{"compound": "Al(Me-amd)(CH3) adsorbed on Al/Ni-terminated NiAl(110)", "system": "Me-amd: N,N'-dimethylacetamidinate", "method": "rev-vdW-DF2", "shortest bond from adsorbate Al to surface Ni [Å]": 2.34, "shortest bond from adsorbate Al to surface Al [Å]": 2.96, "shortest bond from adsorbate N to surface Al [Å]": 2.23, "longest Al-C bond length within the adsorbate [Å]": 2.44, "longest Al-N bond length within the adsorbate [Å]": 2.02, "longest C-N bond length within the adsorbate [Å]": 1.47}